## cubic Au₃BMg (#221)
vdW-DF3-opt1 results
minimum optical phonon frequency ω_min at the Γ point (imaginary modes negative): -58.73 cm-1